Pb₄Rb₃CsBr₁₂ [#229]
functional: DFT (PBEsol)
remark: doubtful: the cell and its end members may not have kept one structure
CsPbBr₃–RbPbBr₃ mixing energy (Pm3̄m endmembers as reference): -0.031 meV atom⁻¹